Simulation summary

(100) FrLiZnPo2 surface [I-4m2, no. 119], 4.6 Å slab | SG4 (remark: doubtful: it includes the strain energy of another functional's geometry) | E_surf: 0.22 J/m^2